Computed values

ωB97M-V/SMD//B3LYP-D4 run on aqueous Ge–Ge bond scission in the Ge model cluster GeH₂(GeH₃)–GeH₃ by HF, extra explicit H2O: 3, etchant: 1 mol/L, pathway: direct, no adduct (remark: this method missed its lab check; ωB97M-V's barriers for Ge and SiGe are far above those from measured etch rates) finished: Gibbs free energy barrier at 25 °C (largest rise from the reactants or any preceding minimum) = 159.7 kJ mol⁻¹, log10 k (Eyring, per bond, k in s⁻¹, 25 °C, 1 M etchant) = -15.2, log k_2 (Eyring, per bond, k_2 in M⁻¹ s⁻¹, 25 °C, infinite dilution) = -15.2
ωB97M-V/C-PCM//B3LYP-D4 run on breaking of the Si-N bond by OH⁻(aq) in SiN_x modeled as the cluster Si(OH)₃-NHSi(OH)₃, plus 3 explicit H2O, etchant conc. 1 M, proceeding associatively (remark: this method missed its lab check; ωB97M-V's Si-N barriers are far below those from measured etch rates) finished: Gibbs free energy barrier at 25 °C (largest rise from the reactants or any preceding minimum) = 48.4 kJ mol⁻¹, log10 k (Eyring, per bond, k in s⁻¹, 25 °C, 1 M etchant) = 4.3
r2SCAN-D4/SMD//B3LYP-D4 run on Si-H bond oxidation by HO₂⁻ in water (Si cluster model Si(SiH₃)(OH)₂-H), reactants plus 3 explicit H2O, etchant conc. 1 M, multistep oxidative route (remark: this method missed its lab check) finished: Gibbs free energy barrier at 25 °C (largest rise from the reactants or any preceding minimum) = 32.7 kJ mol⁻¹, log10 k (Eyring, per bond, k in s⁻¹, 25 °C, 1 M etchant) = 7.1
ωB97M-V/SMD//B3LYP-D4 run on Si(CH₃)₃-OCH₂CH₃(aq) hydrolysis via Si–O scission, 3 additional explicit water molecules, pure water, direct pathway without an adduct (remark: this method missed its lab check) finished: Gibbs free energy barrier at 25 °C (largest rise from the reactants or any preceding minimum) = 144.8 kJ mol⁻¹, log10 of the reaction rate per bond in 1/s from the Eyring equation for pure water at 25 °C = -12.6
ωB97M-V/C-PCM//B3LYP-D4 run on the aqueous cleavage of the Si-Si bond of Si(OSiH3)(SiH3)2-SiH3 (a cluster model of silicon under its native oxide) by OH⁻, 3 further explicit waters, etchant at 1 mol/L, associative path (remark: this method missed its lab check; rough, as its top isn't a saddle) finished: Gibbs free energy barrier at 25 °C (largest rise from the reactants or any preceding minimum) = 41.3 kJ mol⁻¹, log10 k (Eyring, per bond, k in s⁻¹, 25 °C, 1 M etchant) = 5.6
LC-ωPBE-D3(BJ)/SMD//B3LYP-D4 run on the aqueous cleavage of the Si-N bond of Si(NH2)F2-NHSiH3 (a cluster model of silicon nitride) by acid hydrolysis with H3O⁺, 3 further explicit waters, etchant at 1 mol/L, an alternative to the lowest path found, associative path (remark: this method missed its lab check; ωB97M-V's Si-N barriers are far below those from measured etch rates) finished: Gibbs free energy barrier at 25 °C (largest rise from the reactants or any preceding minimum) = 47.4 kJ mol⁻¹
ωB97M-V/SMD//B3LYP-D4 run on aqueous SiCl₂(OH)-Cl + OH⁻ reaction (Si-Cl bond broken), 3 added explicit waters, c(etchant) = 1 mol/L, direct no-adduct path instead of the lowest path located (remark: this method missed its lab check) finished: Gibbs free energy barrier at 25 °C (largest rise from the reactants or any preceding minimum) = 68.8 kJ mol⁻¹
LC-ωPBE-D3(BJ)/SMD//B3LYP-D4 run on aqueous cleavage of the Si-N bond of Si(NH2)2F-NHSiH3 (a cluster model of silicon nitride) by H2O2 (keeping its O-O bond), 1 M etchant, 3 more waters treated explicitly, associative channel, distinct from the lowest-lying path found (remark: this method missed its lab check; a structure keeps a stray imaginary mode; ωB97M-V's Si-N barriers are far below those from measured etch rates) finished: Gibbs free energy barrier at 25 °C (largest rise from the reactants or any preceding minimum) = 50.7 kJ mol⁻¹
LC-ωPBE-D3(BJ)/SMD//B3LYP-D4 run on the aqueous cleavage of the Si-O bond of Si(OH)2F-OSiH3 (a cluster model of SiO2) by HF, no further explicit waters, etchant at 1 mol/L, associative path (remark: this method missed its lab check) finished: Gibbs free energy barrier at 25 °C (largest rise from the reactants or any preceding minimum) = 93.8 kJ mol⁻¹, log10 k (Eyring, per bond, k in s⁻¹, 25 °C, 1 M etchant) = -3.6
DLPNO-CCSD(T)/CBS//B3LYP-D4 plus ωB97M-V/SMD solvation run on aqueous Si-N acid hydrolysis of Si(NH₂)F₂-NH₂ (SiN cluster model) with H₃O⁺, plus 3 explicit H2O, etchant conc. 1 M, proceeding associatively (remark: this method missed its lab check; another path, with a much lower barrier, may be taken instead; ωB97M-V's Si-N barriers are far below those from measured etch rates) finished: Gibbs free energy barrier at 25 °C (largest rise from the reactants or any preceding minimum) = 61.5 kJ mol⁻¹, log10 k (Eyring, per bond, k in s⁻¹, 25 °C, 1 M etchant) = 2.0
r2SCAN-D4/SMD//B3LYP-D4 run on hydrolytic cleavage of the Si-Si bond of Si(SiH₃)₂(OH)-SiH₃ in liquid water (cluster model for Si), 4 additional explicit water molecules, pure water, associative pathway, not the lowest one found (remark: this method missed its lab check) finished: Gibbs free energy barrier at 25 °C (largest rise from the reactants or any preceding minimum) = 101.5 kJ mol⁻¹
PBE0-D3(BJ)/SMD//B3LYP-D4 run on the aqueous cleavage of the Hf-N bond of Hf(OH)3-NHHf(OH)3 (a cluster model of the oxidised surface of a nitride of Hf) by HF, 3 further explicit waters, etchant at 1 mol/L, a path on which the metal first binds the new group (remark: this method missed its lab check; rough, as its top isn't a saddle; the metal has fewer neighbors than in many solids, so may react far more easily than its film; the metal may hold too few waters; ωB97M-V's barriers on metals are below measured ones; forms with a further bridge, which can be much lower, were left out) finished: Gibbs free energy barrier at 25 °C (largest rise from the reactants or any preceding minimum) = 42.8 kJ mol⁻¹, log10 k (Eyring, per bond, k in s⁻¹, 25 °C, 1 M etchant) = 5.3
LC-ωPBE-D3(BJ)/SMD//B3LYP-D4 run on H₃O⁺-assisted hydrolysis of GeH₂(OH)–SGeH₃ (a cluster mimicking GeS₂) at the Ge–S bond in water, extra explicit H2O: 3, etchant: 1 mol/L, pathway: direct, no adduct (remark: this method missed its lab check; probably too high, as the hydronium must stay beside the bond) finished: Gibbs free energy barrier at 25 °C (largest rise from the reactants or any preceding minimum) = 105.2 kJ mol⁻¹, log10 k (Eyring, per bond, k in s⁻¹, 25 °C, 1 M etchant) = -5.6
ωB97M-V/C-PCM//B3LYP-D4 run on splitting of Ge(SiH₃)(OH)₂-SiH₃ (model cluster for SiGe) at its Ge–Si bond by aqueous HF with two etchant molecules taking part, 3 additional explicit water molecules, 1 M preassociated etchant, direct pathway without adduct formation (remark: this method missed its lab check; ωB97M-V's barriers for Ge and SiGe are far above those from measured etch rates) finished: Gibbs free energy barrier at 25 °C (largest rise from the reactants or any preceding minimum) = 162.3 kJ mol⁻¹, log₁₀(k_TST/s⁻¹) per bond (25 °C, [preassociated etchant] = 1 M) = -15.6
r2SCAN-D4/SMD//B3LYP-D4 run on cleavage of the B–O bond in the borosilicate glass model cluster B(OH)₂-OSi(OH)₃ by aqueous NH₃, 1 M etchant, 3 more waters treated explicitly, associative channel, distinct from the lowest-lying path found (remark: this method missed its lab check) finished: Gibbs free energy barrier at 25 °C (largest rise from the reactants or any preceding minimum) = 91.6 kJ mol⁻¹
ωB97M-V/SMD//B3LYP-D4 run on rupture of the silicon-silicon dimer bond of SiH-Si by the aqueous OH⁻ anion in a model silicon cluster (a nine-atom cage taken from Si(100) and passivated with hydrogen), plus 3 explicit H2O, etchant conc. 1 M, proceeding associatively (remark: this method missed its lab check) finished: Gibbs free energy barrier at 25 °C (largest rise from the reactants or any preceding minimum) = 48.5 kJ mol⁻¹, log10 k (Eyring, per bond, k in s⁻¹, 25 °C, 1 M etchant) = 4.3, log k_2 (Eyring, per bond, k_2 in M⁻¹ s⁻¹, 25 °C, infinite dilution) = 4.3
PBE0-D3(BJ)/SMD//B3LYP-D4 run on GeF₃-GeH₃ + HO₂⁻ reaction (aqueous Ge-Ge oxidation, cluster model of Ge), reactants plus 3 explicit H2O, etchant conc. 1 M, multistep oxidative route (remark: this method missed its lab check; ωB97M-V's barriers for Ge and SiGe are far above those from measured etch rates) finished: Gibbs free energy barrier at 25 °C (largest rise from the reactants or any preceding minimum) = 85.1 kJ mol⁻¹, log10 k (Eyring, per bond, k in s⁻¹, 25 °C, 1 M etchant) = -2.1
LC-ωPBE-D3(BJ)/SMD//B3LYP-D4 run on Hf–N bond cleavage in Hf(OH)₃-NH₂ (a cluster model of an oxidized hafnium nitride surface) by HCl in aqueous solution, 3 extra explicit H2O, [preassociated etchant] = 1 M, via initial coordination of the entering group to the metal (remark: this method missed its lab check; the metal has fewer neighbors than in many solids, so may react far more easily than its film; the metal may hold too few waters; ωB97M-V's barriers on metals are below measured ones) finished: Gibbs free energy barrier at 25 °C (largest rise from the reactants or any preceding minimum) = 63.6 kJ mol⁻¹, log₁₀(k_TST/s⁻¹) per bond (25 °C, [preassociated etchant] = 1 M) = 1.7
ωB97M-V/SMD//B3LYP-D4 run on the aqueous oxidation of the Ge-H bond of Ge(GeH3)F2-H (a cluster model of germanium) by peracetic acid, 3 further explicit waters, etchant at 1 mol/L, one-step oxidation (remark: this method missed its lab check; B3LYP-D4 and ωB97M-V disagree, so the saddle may be misplaced; probably too high, as this functional overestimates saddles with a long O-O bond; ωB97M-V's barriers for Ge and SiGe are far above those from measured etch rates) finished: Gibbs free energy barrier at 25 °C (largest rise from the reactants or any preceding minimum) = 138.7 kJ mol⁻¹, log10 k (Eyring, per bond, k in s⁻¹, 25 °C, 1 M etchant) = -11.5, log k_2 (Eyring, per bond, k_2 in M⁻¹ s⁻¹, 25 °C, infinite dilution) = -11.5
ωB97M-V/C-PCM//B3LYP-D4 run on etch reaction of SiH₂(SiH₃)-SiH₃ with HF + HCl (silicon cluster model, Si-Si bond breaking, aqueous), 3 additional explicit water molecules, 1 M preassociated etchant, direct pathway without adduct formation (remark: this method missed its lab check) finished: Gibbs free energy barrier at 25 °C (largest rise from the reactants or any preceding minimum) = 145.7 kJ mol⁻¹, log₁₀(k_TST/s⁻¹) per bond (25 °C, [preassociated etchant] = 1 M) = -12.7
LC-ωPBE-D3(BJ)/SMD//B3LYP-D4 run on breaking of the Si-N bond by HF₂⁻(aq) in SiN_x modeled as the cluster SiF₃-NHSiH₃, no further explicit waters, etchant at 1 mol/L, associative path (remark: this method missed its lab check; with so few waters the separated reactants lie too high, so the etchant seems too reactive; ωB97M-V's Si-N barriers are far below those from measured etch rates) finished: Gibbs free energy barrier at 25 °C (largest rise from the reactants or any preceding minimum) = 37.7 kJ mol⁻¹, log10 k (Eyring, per bond, k in s⁻¹, 25 °C, 1 M etchant) = 6.2
ωB97M-V/SMD//B3LYP-D4 run on the aqueous oxidation of the Si-H bond of Si(GeH3)(OH)2-H (a cluster model of SiGe) by HO2⁻, 3 further explicit waters, etchant at 1 mol/L, multistep oxidation (remark: this method missed its lab check) finished: Gibbs free energy barrier at 25 °C (largest rise from the reactants or any preceding minimum) = 61.6 kJ mol⁻¹, log10 k (Eyring, per bond, k in s⁻¹, 25 °C, 1 M etchant) = 2.0, log k_2 (Eyring, per bond, k_2 in M⁻¹ s⁻¹, 25 °C, infinite dilution) = 4.2
LC-ωPBE-D3(BJ)/SMD//B3LYP-D4 run on aqueous cleavage of the Si-Si bond of Si(SiH3)(PH2)(OH)-SiH3 (a cluster model of silicon with phosphorus) by HF, plus 3 explicit H2O, etchant conc. 1 M, proceeding associatively (remark: this method missed its lab check) finished: Gibbs free energy barrier at 25 °C (largest rise from the reactants or any preceding minimum) = 109.8 kJ mol⁻¹, log10 k (Eyring, per bond, k in s⁻¹, 25 °C, 1 M etchant) = -6.4
ωB97M-V/C-PCM//B3LYP-D4 run on Zr-O bond breaking by HF(aq) in ZrO₂ modeled as a ZrF₃-OZr(OH)₃ cluster, extra explicit H2O: 3, etchant: 1 mol/L, path: alternative to lowest found, mechanism: metal binds incoming group first (remark: this method missed its lab check; the metal has fewer neighbors than in many solids, so may react far more easily than its film; the metal may hold too few waters; ωB97M-V's barriers on metals are below measured ones; forms with a further bridge, which can be much lower, were left out) finished: Gibbs free energy barrier at 25 °C (largest rise from the reactants or any preceding minimum) = 87.7 kJ mol⁻¹
r2SCAN-D4/SMD//B3LYP-D4 run on aqueous cleavage of the Si-O bond of Si(CH3)2-O in the ring Si(CH3)2O(SiH2O)2 (a cluster model of a low-k organosilicate) by water (helped by H3PO4), extra explicit H2O: 3, etchant: 1 mol/L, pathway: direct, no adduct (remark: this method missed its lab check) finished: Gibbs free energy barrier at 25 °C (largest rise from the reactants or any preceding minimum) = 90.2 kJ mol⁻¹, log10 k (Eyring, per bond, k in s⁻¹, 25 °C, 1 M etchant) = -3.0
ωB97M-V/C-PCM//B3LYP-D4 run on Si-N bond-breaking reaction in wet etching of silicon nitride by aqueous F⁻ (cluster model Si(NH₂)F₂-NH₂), 1 M etchant, 3 more waters treated explicitly, associative channel, distinct from the lowest-lying path found (remark: this method missed its lab check; ωB97M-V's Si-N barriers are far below those from measured etch rates) finished: Gibbs free energy barrier at 25 °C (largest rise from the reactants or any preceding minimum) = 50.4 kJ mol⁻¹
r2SCAN-D4/SMD//B3LYP-D4 run on neutral Ge–O bond hydrolysis in Ge(OH)₃–OGeH₃ (GeO₂ cluster model) in water, 3 additional explicit water molecules, pure water, associative pathway, not the lowest one found (remark: this method missed its lab check) finished: Gibbs free energy barrier at 25 °C (largest rise from the reactants or any preceding minimum) = 48.2 kJ mol⁻¹
ωB97M-V/SMD//B3LYP-D4 run on SiF₃-N(SiH₃)₂ + HCl reaction in water (Si–N bond breaking, silicon nitride cluster model), associative alternative to the most favorable pathway found, 1 M etchant as a preformed complex, 3 added explicit waters (remark: this method missed its lab check; ωB97M-V's Si-N barriers are far below those from measured etch rates) finished: Gibbs free energy barrier at 25 °C (largest rise from the reactants or any preceding minimum) = 53.8 kJ mol⁻¹
LC-ωPBE-D3(BJ)/SMD//B3LYP-D4 run on Ge–H bond-breaking reaction between HF and the GeH(GeH₃)₂–H cluster model of Ge in water, extra explicit H2O: 4, etchant: 1 mol/L, pathway: direct, no adduct (remark: this method missed its lab check; ωB97M-V's barriers for Ge and SiGe are far above those from measured etch rates) finished: Gibbs free energy barrier at 25 °C (largest rise from the reactants or any preceding minimum) = 145.5 kJ mol⁻¹, log10 k (Eyring, per bond, k in s⁻¹, 25 °C, 1 M etchant) = -12.7
r2SCAN-D4/SMD//B3LYP-D4 run on the aqueous cleavage of the Si-Si bond of Si(OH)3-SiH3 (a cluster model of silicon) by OH⁻, 6 further explicit waters, etchant at 1 mol/L, associative path (remark: this method missed its lab check) finished: Gibbs free energy barrier at 25 °C (largest rise from the reactants or any preceding minimum) = 57.2 kJ mol⁻¹, log10 k (Eyring, per bond, k in s⁻¹, 25 °C, 1 M etchant) = 2.8
ωB97M-V/C-PCM//B3LYP-D4 run on the aqueous cleavage of the Si-O bond of Si(OH)3-OSn(OH)3 (a cluster model of a silicate of Sn) by HF with H3O⁺, 3 further explicit waters, etchant at 1 mol/L, its parts already together, associative path (remark: this method missed its lab check; the metal has fewer neighbors than in many solids, so may react far more easily than its film; the metal may hold too few waters; forms with a further bridge, which can be much lower, were left out) finished: Gibbs free energy barrier at 25 °C (largest rise from the reactants or any preceding minimum) = 53.2 kJ mol⁻¹, log₁₀(k_TST/s⁻¹) per bond (25 °C, [preassociated etchant] = 1 M) = 3.5
PBE0-D3(BJ)/SMD//B3LYP-D4 run on H₃PO₄-mediated Si–O bond hydrolysis in Si(OSiH₃)₂(OCH₃)–OSiH₃ (SiO₂ cluster model) in water, 1 M etchant, 3 more waters treated explicitly, associative channel, distinct from the lowest-lying path found (remark: this method missed its lab check) finished: Gibbs free energy barrier at 25 °C (largest rise from the reactants or any preceding minimum) = 116.3 kJ mol⁻¹